## ilmenite NaBiO3
r²SCAN's bands fitted to HSE06's (with spin-orbit coupling) results
band gap of the bands used, in HSE06 with spin-orbit coupling: 2.80 eV

## Sr3Cu2Si3 (space group Amm2)
DFT (PBEsol) results
bulk modulus: 38 GPa

## Ho6OsO12 (space group R-3)
r2SCAN meta-GGA results
remark: 4f moments left out; the magnetic order is undecided
largest atomic moment: 0.91 μB
magnetisation: 0.09 T
lead of parallel spins over the best other order: -1 meV per magnetic atom

## pyrochlore Y2Ge2O7 (space group Fd-3m), temperature: 300, grain: 20, mass of: Ge, mass: 260.0
Boltzmann equation in the hybrid HSE06, with Ge's mass set to 260 results
mean lattice thermal conductivity in grains of 20 nm at 300 K by the Boltzmann equation in HSE06, with one element's mass changed: 2.86 W/(m K)

## LaPdBi (space group F-43m), temperature: 300, mass of: La, mass: 35.0
Boltzmann equation in r²SCAN, with La's mass set to 35 results
share of the lattice thermal conductivity that is tunnelling between modes at 300 K by the Boltzmann equation in r2SCAN, with one element's mass changed: 1.00 %
share of the heat-carrying phonons' scattering that is by four-phonon collisions at 300 K by the Boltzmann equation in r2SCAN, with one element's mass changed: 32.0 %
free path beyond which half of the heat is carried at 300 K by the Boltzmann equation in r2SCAN, with one element's mass changed: 23.7 nm
lattice thermal conductivity along a at 300 K by the Boltzmann equation in r2SCAN, with one element's mass changed: 4.48 W/(m K)
lattice thermal conductivity along b at 300 K by the Boltzmann equation in r2SCAN, with one element's mass changed: 4.48 W/(m K)
lattice thermal conductivity along c at 300 K by the Boltzmann equation in r2SCAN, with one element's mass changed: 4.48 W/(m K)

## Li2SrBi2 (space group P4/nmm), (001) surface
r²SCAN+rVV10 results
surface energy: 0.54 J/m2

## SiSe2 (space group Fdd2), gap: HSE06, wavelength: 589, thickness: 500
r²SCAN with independent particles and HSE06's gap, where absorption reaches 1 per μm results
remark: by direct transitions alone, 0.19 eV above the indirect gap
photon energy at which absorption reaches 1 per μm: 3.34 eV

## MnWO4 (space group P2/c)
r²SCAN+U results
Debye mean of the sound speeds: 3.04 km/s
highest sound speed in any direction: 6.31 km/s
lowest sound speed in any direction: 1.98 km/s
acoustic impedance of a polycrystal: 39.1 MRayl
least lattice thermal conductivity at 300 K by Cahill's model: 1.03 W/(m K)

## Bi2SnTe4 (space group R-3m)
r2SCAN meta-GGA results
electron-phonon coupling λ with 0.1 holes per atom in r2SCAN: 1.08
logarithmic mean energy of the phonons that couple with 0.1 holes per atom in r2SCAN: 7.4 meV
superconducting temperature by anisotropic theory with 0.1 holes per atom in r2SCAN: 7.3 K
superconducting temperature with 0.1 holes per atom in r2SCAN: 6.9 K

## BaIn5 (space group P6/mmm)
r2SCAN meta-GGA results
shear modulus: 14 GPa
Young's modulus: 37 GPa

## La2SbS5 (space group P-1), (001) surface
r2SCAN meta-GGA results
surface energy: 0.10 J/m2

## Ca3(BO3)As (space group P6_3/mmc)
r2SCAN meta-GGA results
shear modulus: 48 GPa
Young's modulus: 118 GPa